Simulation summary

We ran DFT (LDA) on a neutral vacancy on the Li sublattice (V<sub>Li</sub>) (site 1 of 2) in Li<sub>2</sub>MgN<sub>2</sub>Zn (space group R3m) (24-atom cell, from the pure elements) (remark: doubtful: it includes the strain energy of another functional's geometry) and found that its energy of formation is 2.13 eV.
We ran DFT-PBEsol on BaO<sub>2</sub>Zn(100) surface (space group Pnma) (9.0 Å film) and found that its electron affinity is 1.81 eV.
We ran DFT-PBEsol on Ga<sub>3</sub>Pt<sub>2</sub> (space group C2/m) and found that its density of electronic states g(E) within roughly 0.4 eV on either side of the Fermi level is 0.238 states/eV per atom.
When a neutral vacancy on the Se sublattice (V<sub>Se</sub>) in HgSe<sub>2</sub>Tl<sub>2</sub> (space group P2<sub>1</sub>/c) (30-atom cell) is calculated with hybrid DFT (HSE06), the calculated width of the largest electronic gap close to E<sub>F</sub> is 1.431 eV and the calculated HOMO-LUMO gap is 1.431 eV.
When a neutral vacancy on the Ag sublattice (V<sub>Ag</sub>) in Ag<sub>2</sub>BaSrZn<sub>2</sub> (space group P-3m1) (24-atom cell, from the pure elements) is calculated with TM (remark: doubtful: it includes the strain energy of another functional's geometry), the energy of formation is 0.74 eV.
We ran DFT (r2SCAN) on CoFe<sub>2</sub>Mn<sub>2</sub> (space group R-3m) (remark: without LO-TO splitting) and found that its highest phonon wavenumber at q = 0 (without LO–TO splitting) is 301 cm^-1.
When As substituting for S (site 6 of 6) in NbSnS3Se (space group P3m1) (1 in 18) is calculated with r2SCAN+D3(BJ)+SOC, the ΔE<sub>sub</sub> is 1.53 eV.
We ran hybrid DFT (HSE06) on InPtRhSc(100) surface (space group I-4m2) (12.8 Å film) and found that its calculated bandgap energy is 0.00 eV.
When BiTeY<sub>2</sub>(11-20) surface (space group R-3m) (4.4 Å film) is calculated with DFT (r2SCAN), the electron work function is 3.28 eV.
When As at the S position (As<sub>S</sub>) in Be<sub>2</sub>SSe (space group P-4m2) (1 in 16) is calculated with DFT-PBEsol, the total spin moment m<sub>s</sub> of the cell is 0.996 μB and the max. atomic spin moment m<sub>s</sub> is 0.234 μB.
We ran HISS on F<sub>6</sub>SrTi(110) surface (space group Fm-3m) (9.1 Å film) (remark: doubtful: it includes the strain energy of another functional's geometry) and found that its E<sub>surf</sub> is 0.54 J/m2.
We ran HSE12s+SOC on BiIn<sub>2</sub>Se (space group C2/m) and found that its calculated bandgap energy is 0.00 eV.